Computed values

Compound & Case & Theory & Remark & Number of contacts per unit area between film O and electrode Ti atoms [per nm²] & Minimum d(O–Ti) across the interface (film O, electrode Ti) [Å] & ⟨d⟩ of O(film)–Ti(electrode) contacts [Å] & Number of contacts per unit area between film F and electrode Ti atoms [per nm²] & Minimum d(F–Ti) across the interface (film F, electrode Ti) [Å] & ⟨d⟩ of F(film)–Ti(electrode) contacts [Å] \\
\hline
shorted FeCAP made of (001)-oriented Pca21 Hf0.5Zr0.5O2 and (111)-oriented, titanium-terminated TiN electrodes & 8 cation planes thick, ordered alloy, rock-salt TiN strained to fit the film, abrupt single-domain model, polarization counted from cubic fluorite, with 1/2 F added for each outermost cation at its top interface, polarized toward the top interface, at the interface that the polarization points toward & r2SCAN+rVV10 & not checked against measurements; the film reconstructed here & 21.5 & 2.07 & 2.17 & 6.3 & 2.09 & 2.26 \\